Simulation summary

r²SCAN+rVV10 gives tetragonal (P42/nmc) Hf0.5Zr0.5O2 with La on 3.12% of the cation sites, Gd on 3.12% of the cation sites and compensating vacancies on 1.56% of the O sites (stress-free, one quasi-random Hf15Zr15LaGdO63 cell) (remark: this method missed its lab check; the tetragonal cell is distorted, and is tetragonal only on average) a relative energy with respect to the ferroelectric Pca2_1 phase of 19.5 meV per formula unit.
HSE06 on r²SCAN+rVV10 geometries predicts that HfO2 in the tetragonal P42/nmc structure with Ho replacing 18.8% of the cations, charge-balanced by vacancies on 4.69% of the O sites (stress-free, one quasi-random Hf26Ho6O61 cell) (remark: the same calculation in r2SCAN+rVV10 missed its lab check; the polar phase is strongly distorted; the tetragonal cell is distorted, and is tetragonal only on average; nearer to cubic than to tetragonal) has a relative energy with respect to the ferroelectric Pca2_1 phase of -49.1 meV per formula unit.
LDA gives P21/c Hf0.5Zr0.5O2 with 12.5% of the cations replaced by La and 6.25% by Mo (stress-free, one quasi-random Hf13Zr13La4Mo2O64 cell) (remark: not checked against measurements; the monoclinic phase is strongly distorted) a relative energy with respect to the ferroelectric Pca2_1 phase of -10.6 meV per formula unit.
LDA predicts that tetragonal (P42/nmc) HfO2 with Ca on 6.25% of the cation sites and W on 6.25% of the cation sites (stress-free, one quasi-random Hf28Ca2W2O64 cell) (remark: the same calculation in r2SCAN+rVV10 missed its lab check; the tetragonal cell is distorted, and is tetragonal only on average) has a relative energy with respect to the ferroelectric Pca2_1 phase of 19.9 meV per formula unit.
r²SCAN gives t-phase Hf0.5Zr0.5O2 (space group P42/nmc) with 6.25 cation% La and 3.12 cation% W (stress-free, one quasi-random Zr15Hf14La2WO64 cell) (remark: the same calculation in r2SCAN+rVV10 missed its lab check) a relative energy with respect to the ferroelectric Pca2_1 phase of 18.2 meV per formula unit.
PBEsol predicts that (Y, H)-codoped Pbcn HfO2 with 6.25% of the cations replaced by Y and 3.12% of the anions by H (stress-free, one quasi-random Hf30Y2O62H2 cell) (remark: not checked against measurements) has a relative energy with respect to the ferroelectric Pca2_1 phase of 80.2 meV per formula unit.
r²SCAN gives tetragonal (P42/nmc) Hf0.5Zr0.5O2 with Ho on 18.8% of the cation sites and compensating vacancies on 4.69% of the O sites (stress-free, one quasi-random Hf13Zr13Ho6O61 cell) (remark: the same calculation in r2SCAN+rVV10 missed its lab check; the polar phase is strongly distorted; a more distorted form of the stress-free polar phase is lower; the tetragonal cell is distorted, and is tetragonal only on average; nearer to cubic than to tetragonal) a relative energy with respect to the ferroelectric Pca2_1 phase of -63.5 meV per formula unit.
HSE06 on r²SCAN+rVV10 geometries gives the P21/c monoclinic phase of Hf0.75Zr0.25O2 with Ba dopants at 6.25% of cation sites and charge-neutralizing O vacancies at 3.12% of sites (stress-free, one quasi-random Hf23Zr7Ba2O62 cell) (remark: not checked against measurements) a relative energy with respect to the ferroelectric Pca2_1 phase of -36.6 meV per formula unit.
r²SCAN gives centrosymmetric orthorhombic Pbcn HfO2 with Ca on 3.12% of the cation sites, O vacancies compensating the dopants on 1.56% of the O sites and uncompensated O vacancies on 3.12% of the O sites (stress-free, one quasi-random Hf31CaO61 cell) (remark: not checked against measurements) a relative energy with respect to the ferroelectric Pca2_1 phase of 62.6 meV per formula unit.
r²SCAN+rVV10 gives Hf0.25Zr0.75O2 in the tetragonal P42/nmc structure with Y replacing 6.25% of the cations, charge-balanced by vacancies on 1.56% of the O sites (stress-free, one quasi-random Zr23Hf7Y2O63 cell) (remark: this method missed its lab check) a relative energy with respect to the ferroelectric Pca2_1 phase of 9.1 meV per formula unit.
PBEsol gives HfO2 in the tetragonal P42/nmc structure with K replacing 6.25% of the cations, charge-balanced by vacancies on 4.69% of the O sites (stress-free, one quasi-random Hf30K2O61 cell) (remark: the same calculation in r2SCAN+rVV10 missed its lab check; the polar phase is strongly distorted; the tetragonal cell is distorted, and is tetragonal only on average) a relative energy with respect to the ferroelectric Pca2_1 phase of -53.8 meV per formula unit.
r²SCAN predicts that the P21/c monoclinic phase of ZrO2 with Eu dopants at 6.25% of cation sites and charge-neutralizing O vacancies at 1.56% of sites (stress-free, one quasi-random Zr30Eu2O63 cell) (remark: not checked against measurements) has a relative energy with respect to the ferroelectric Pca2_1 phase of -37.2 meV per formula unit.